First-principles data

1. orthorhombic OsRuSi4 (#64), carriers: holes: full matrix elements in PBEsol, on HSE06's bands μ_h from full matrix elements 1300 cm²/Vs
2. trigonal Be3Se4Zn (#156), carriers: holes: full matrix elements in PBEsol, on HSE06's bands μ_h from full matrix elements 98 cm²/Vs
3. hexagonal GaSe (#187): full matrix elements in PBEsol, on HSE06's bands μ_h from full matrix elements 140 cm²/Vs
4. pyrite-type O2Sn (#205): full matrix elements in PBEsol, on HSE06's bands μ_h from full matrix elements 3 cm²/Vs
5. hexagonal MoTe4W (#187), carriers: holes: full matrix elements in PBEsol, on HSE06's bands μ_h from full matrix elements 840 cm²/Vs
6. trigonal C2GeSi (#156), carriers: holes: full matrix elements in PBEsol, on HSE06's bands μ_h from full matrix elements 220 cm²/Vs
7. orthorhombic O2Pd (#58): full matrix elements in PBEsol, on HSE06's bands μ_h from full matrix elements 230 cm²/Vs
8. trigonal S2TeY2 (#164), carriers: holes: full matrix elements in PBEsol, on HSE06's bands μ_h from full matrix elements 56 cm²/Vs
9. chalcopyrite N2SiZn, carriers: holes: full matrix elements in PBEsol, on HSE06's bands μ_h from full matrix elements 48 cm²/Vs
10. tetragonal Be5CdSe6 (#115), carriers: holes: full matrix elements in PBEsol, on HSE06's bands μ_h from full matrix elements 55 cm²/Vs
11. hexagonal AlGa2P3 (#186), carriers: holes: full matrix elements in PBEsol, on HSE06's bands μ_h from full matrix elements 170 cm²/Vs
12. rhombohedral S3Se3Te2W4 (#160), carriers: holes: full matrix elements in PBEsol, on HSE06's bands μ_h from full matrix elements 200 cm²/Vs
13. rhombohedral GeSi (#166): full matrix elements in PBEsol, on HSE06's bands μ_h from full matrix elements 1300 cm²/Vs
14. InTe (Pnnm), carriers: holes: full matrix elements in PBEsol, on HSE06's bands μ_h from full matrix elements 150 cm²/Vs
15. tetragonal BaLi2Se4Si (#121), carriers: holes: full matrix elements in PBEsol, on HSE06's bands μ_h from full matrix elements 33 cm²/Vs
16. Bi2OS2 (P4/nmm), carriers: holes: full matrix elements in PBEsol, on HSE06's bands μ_h from full matrix elements 150 cm²/Vs